Simulation summary

harmonic transition-state theory on rev-vdW-DF2 run on reaction SiH3CH3* → SiH2CH3* + H* on Si-terminated PtSi(011) (axes b < a < c) precovered with 3.8 CH3 per nm², slab cell with a surface area of 1.58 nm² (remark: this method missed its lab check on clean surfaces' barriers) finished: log10(k_1/s⁻¹), forward step, T = 200 °C = 6.5, log10(k_1/s⁻¹), forward step, T = 300 °C = 7.4, log10(k_1/s⁻¹), forward step, T = 400 °C = 8.0, base-10 logarithm of the per-site reverse rate constant in s⁻¹ at 300 °C and unit coverages = -2.4, log10 of the reactive sticking coefficient at 300 °C, neglecting site blocking by the layer = -4.8
harmonic transition-state theory on r²SCAN+rVV10//rev-vdW-DF2 run on surface reaction of adsorbed MoF6 with adsorbed H, giving adsorbed MoF5 and HF, on Si-terminated tetragonal MoSi2(112) carrying 7.3 pre-adsorbed H per nm², slab cell with a surface area of 1.24 nm² (remark: the same calculation in rev-vdW-DF2 missed its lab check on clean surfaces' barriers; the layer rearranges into a higher form than its reference, and a lower one may exist; a ligand has nearly left the adsorbed molecule; a lower path, on which other bonds change too, may exist; may be too fast, as any rise to the separated fragments isn't counted) finished: log10 of the site-normalized forward rate constant in s⁻¹ at unit coverages, 200 °C = -16.4, log10 of the site-normalized forward rate constant in s⁻¹ at unit coverages, 300 °C = -11.0, log10 of the site-normalized forward rate constant in s⁻¹ at unit coverages, 400 °C = -7.2
harmonic transition-state theory on optB88-vdW//rev-vdW-DF2 run on MoI4* dissociation into MoI3* and I* on Si-terminated Mo3Si(110) with 14.8 preadsorbed H atoms per nm², slab cell with a surface area of 1.35 nm² (remark: the same calculation in rev-vdW-DF2 missed its lab check on clean surfaces' barriers; the layer rearranges into a higher form than its reference, and a lower one may exist; an adsorbed state may be short-lived; may be too fast, as any rise to the separated fragments isn't counted) finished: log10(k_1/s⁻¹), forward step, T = 200 °C = 6.7, log10(k_1/s⁻¹), forward step, T = 300 °C = 7.8, log10(k_1/s⁻¹), forward step, T = 400 °C = 8.6
harmonic transition-state theory on rev-vdW-DF2 run on HfF2* + H* → HfF* + HF* step on the (100) surface of HfN with mixed Hf/N termination (remark: this method missed its lab check on barriers; freeing the products takes more than this barrier; the path's real top is probably higher; only an estimate, as no saddle converged; a reactant or product has no intact minimum) finished: log10 of the site-normalized forward rate constant in s⁻¹ at unit coverages, 200 °C = -20.1, log10 of the site-normalized forward rate constant in s⁻¹ at unit coverages, 300 °C = -14.4, log10 of the site-normalized forward rate constant in s⁻¹ at unit coverages, 400 °C = -10.3
harmonic transition-state theory on RPBE//rev-vdW-DF2 run on the reaction CH3CCHCCH2* → CH3CCHCCH* + H* on Al-terminated NiAl(100) finished: log10(k_1/s⁻¹), forward step, T = 200 °C = 3.4, log10(k_1/s⁻¹), forward step, T = 300 °C = 5.2, log10(k_1/s⁻¹), forward step, T = 400 °C = 6.5, base-10 logarithm of the per-site reverse rate constant in s⁻¹ at 300 °C and unit coverages = 4.6
harmonic transition-state theory on r²SCAN+rVV10//rev-vdW-DF2 run on reaction Ni(CH2CHCH2)(Cp)* → Ni(CH2CHCH2)* + (Cp)* on Si-terminated NiSi2(111) precovered with 5.2 I per nm², slab cell with a surface area of 1.15 nm² (remark: the same calculation in rev-vdW-DF2 missed its lab check on clean surfaces' barriers; DFT didn't follow the whole path; may be too fast, as any rise to the separated fragments isn't counted) finished: log10(k_1/s⁻¹), forward step, T = 200 °C = 3.4, log10(k_1/s⁻¹), forward step, T = 300 °C = 5.0, log10(k_1/s⁻¹), forward step, T = 400 °C = 6.2
harmonic transition-state theory on optB88-vdW//rev-vdW-DF2 run on the reaction cyclo[CCHCHCH(O)CHCH]* + O* → cyclo[CCCHCH(O)CHCH]* + OH* on Ir(100) (remark: the same calculation in rev-vdW-DF2 missed its lab check on barriers; the barrier may be too low, as DFT didn't follow the whole path) finished: log10 of the site-normalized forward rate constant in s⁻¹ at unit coverages, 200 °C = -0.3, log10 of the site-normalized forward rate constant in s⁻¹ at unit coverages, 300 °C = 2.0, log10 of the site-normalized forward rate constant in s⁻¹ at unit coverages, 400 °C = 3.6, base-10 logarithm of the per-site reverse rate constant in s⁻¹ at 300 °C and unit coverages = 1.5
harmonic transition-state theory on RPBE//rev-vdW-DF2 run on reaction Zr(cyclo[CCHCHCHCH])Cl3* → ZrCl3* + cyclo[CCHCHCHCH]* on Si-terminated ZrSi2(021) (axes c < a < b) (remark: close to its periodic image, so may depend on the cell's size; DFT didn't follow the whole path) finished: log10(k_1/s⁻¹), forward step, T = 200 °C = 1.4, log10(k_1/s⁻¹), forward step, T = 300 °C = 3.2, log10(k_1/s⁻¹), forward step, T = 400 °C = 4.5, base-10 logarithm of the per-site reverse rate constant in s⁻¹ at 300 °C and unit coverages = 4.3
harmonic transition-state theory on optB88-vdW//rev-vdW-DF2 run on Pt(CH2CHCH2)2* + O* → Pt(CH2CHCH2)(CH2CHCH)* + OH* step on the (111) surface of Pt (remark: the same calculation in rev-vdW-DF2 missed its lab check on barriers) finished: log10 of the site-normalized forward rate constant in s⁻¹ at unit coverages, 200 °C = 0.9, log10 of the site-normalized forward rate constant in s⁻¹ at unit coverages, 300 °C = 3.2, log10 of the site-normalized forward rate constant in s⁻¹ at unit coverages, 400 °C = 4.8, base-10 logarithm of the per-site reverse rate constant in s⁻¹ at 300 °C and unit coverages = 3.3
harmonic transition-state theory on r²SCAN+rVV10//rev-vdW-DF2 run on Zn(C2H5)2(ads) → Zn(C2H5)(ads) + C2H5(ads) on Br-covered Mo(110), initial Br coverage 5.3 atoms nm⁻², slab cell with a surface area of 1.12 nm² (remark: the same calculation in rev-vdW-DF2 missed its lab check on clean surfaces' barriers; the layer rearranges into a higher form than its reference, and a lower one may exist; may be too fast, as any rise to the separated fragments isn't counted) finished: log10(k_1/s⁻¹), forward step, T = 200 °C = 11.3, log10(k_1/s⁻¹), forward step, T = 300 °C = 11.6, log10(k_1/s⁻¹), forward step, T = 400 °C = 11.8, log10 of the reactive sticking coefficient at 300 °C, neglecting site blocking by the layer = 0.0
harmonic transition-state theory on RPBE//rev-vdW-DF2 run on CH3CC* → CH2CC* + H* step on the (101) face of Al/Cu-terminated θ-CuAl2 finished: log10(k_1/s⁻¹), forward step, T = 200 °C = 0.2, log10(k_1/s⁻¹), forward step, T = 300 °C = 2.4, log10(k_1/s⁻¹), forward step, T = 400 °C = 3.9, base-10 logarithm of the per-site reverse rate constant in s⁻¹ at 300 °C and unit coverages = 3.9
harmonic transition-state theory on RPBE//rev-vdW-DF2 run on SiIN(CH3)2* → N(CH3)2* + SiI* on the Si-terminated HfSi(210) surface (b < c < a) finished: log10(k_1/s⁻¹), forward step, T = 200 °C = 5.7, log10(k_1/s⁻¹), forward step, T = 300 °C = 7.1, log10(k_1/s⁻¹), forward step, T = 400 °C = 8.1, base-10 logarithm of the per-site reverse rate constant in s⁻¹ at 300 °C and unit coverages = 7.6
harmonic transition-state theory on r²SCAN+rVV10//rev-vdW-DF2 run on the reaction Si2H6* → SiH3SiH2* + H* on Co/Si-terminated CoSi(100) precovered with 1.9 (Cp) per nm², 1.56 nm² cell (remark: the same calculation in rev-vdW-DF2 missed its lab check on clean surfaces' barriers; it may split as it lands; the slab's lower magnetic state isn't used) finished: log10(k_1/s⁻¹), forward step, T = 200 °C = 11.5, log10(k_1/s⁻¹), forward step, T = 300 °C = 11.8, log10(k_1/s⁻¹), forward step, T = 400 °C = 12.0
harmonic transition-state theory on r²SCAN+rVV10//rev-vdW-DF2 run on Al(CH3)2F* → Al(CH3)2* + F* on the Al-terminated Ni2Al3(10-11) surface (remark: the same calculation in rev-vdW-DF2 missed its lab check on barriers) finished: log10(k_1/s⁻¹), forward step, T = 200 °C = 7.3, log10(k_1/s⁻¹), forward step, T = 300 °C = 8.3, log10(k_1/s⁻¹), forward step, T = 400 °C = 9.1, base-10 logarithm of the per-site reverse rate constant in s⁻¹ at 300 °C and unit coverages = 9.2, log10 of the reaction probability per gas-surface collision at 300 °C = 0.0
harmonic transition-state theory on optB88-vdW//rev-vdW-DF2 run on the reaction IrCl(CO)3* → IrCl(CO)2* + CO* on Al/Ir-terminated IrAl(110) precovered with 5.9 Cl per nm², 1.02 nm² cell (remark: the same calculation in rev-vdW-DF2 missed its lab check on clean surfaces' barriers; the layer rearranges into a higher form than its reference, and a lower one may exist; an adsorbed state may be short-lived; the surface itself rearranges; may be too fast, as any rise to the separated fragments isn't counted; further bonds break past the saddle) finished: log10(k_1/s⁻¹), forward step, T = 200 °C = 8.6, log10(k_1/s⁻¹), forward step, T = 300 °C = 9.4, log10(k_1/s⁻¹), forward step, T = 400 °C = 9.9
harmonic transition-state theory on RPBE//rev-vdW-DF2 run on conversion of surface-bound cyclo[C(C(CH)(CH3))CHCHC(CH3)(O)CHCH] to cyclo[C(C(CH)(CH3))CCHC(CH3)(O)CHCH] by O adatoms, with OH* as co-product, on Ru(10-11) finished: log10 of the site-normalized forward rate constant in s⁻¹ at unit coverages, 200 °C = -4.5, log10 of the site-normalized forward rate constant in s⁻¹ at unit coverages, 300 °C = -1.4, log10 of the site-normalized forward rate constant in s⁻¹ at unit coverages, 400 °C = 0.8